Compound & Space group & Method & Calculated density [g/cc] & ΔE vs. competing phases [meV per atom] & Cohesive energy (E_coh) [eV atom⁻¹] & expt. \\
\hline
CsCl-type CsAu & Pm3̄m, No. 221 & DFT (PBE) & 6.55 & -60 & 2.20 & density = 7.065 g/cm³ (CsCl type) \\